Simulation summary

r2SCAN+U run on Rb2CoO3 in C2/m finished: ρ = 3.93 g/cm^3, energy relative to competing phases = 26 meV per atom